{"compound": "the reaction AlCl4* → AlCl3* + Cl* on Al-terminated D023-ZrAl3(110)", "method": "r²SCAN+rVV10//rev-vdW-DF2", "remark": "the same calculation in rev-vdW-DF2 missed its lab check; no saddle was found on the path", "energy of the highest point on the proposed path relative to the adsorbed reactant [eV]": 0.00}
{"compound": "the reaction Ni(iPr-dad)2* → Ni(iPr-dad)* + iPr-dad* on Al/Ni-terminated NiAl(110) precovered with 12.2 Al per nm²", "system": "1.64 nm² cell, iPr-dad: 1,4-diisopropyl-1,4-diazabutadiene", "method": "rev-vdW-DF2", "remark": "this method missed its lab check on clean surfaces' barriers; the barrier may be too high, as the path starts above the reactants' lowest state; no saddle was found on the path", "energy of the highest point on the proposed path relative to the adsorbed reactant [eV]": 1.69, "highest energy on the proposed pathway, relative to the vapor-phase reactant [eV]": 0.51}
{"compound": "the reaction Si2H6* → 2 SiH3* on Ni/Si-terminated NiSi(111) precovered with 1.9 Me-amd per nm²", "system": "1.54 nm² cell, Me-amd: N,N'-dimethylacetamidinate", "method": "r²SCAN+rVV10//rev-vdW-DF2", "remark": "the same calculation in rev-vdW-DF2 missed its lab check on clean surfaces' barriers; an adsorbed state may be short-lived; the search may have missed a lower arrangement of the layer; the barrier may be far too high, as the top wasn't joined to the reactant; getting through the layer probably has a higher barrier; no saddle, as the path falls straight to the products", "energy of the highest point on the proposed path relative to the adsorbed reactant [eV]": 0.33}
{"compound": "bond-breaking step N2O* → N2* + oxygen adatom on molybdenum (110) with a preadsorbed N(CH3)2 density of 4.5 nm⁻²", "system": "1.12 nm² of surface per periodic cell", "method": "rev-vdW-DF2", "remark": "this method missed its lab check on clean surfaces' barriers; an adsorbed state may be short-lived; it may split as it lands; the barrier may be far too high, as the path may not begin at the reactant's lowest pose; the barrier may be far too high, as the top wasn't joined to the reactant; no saddle, as the path falls straight to the products", "energy of the highest point on the proposed path relative to the adsorbed reactant [eV]": 0.27}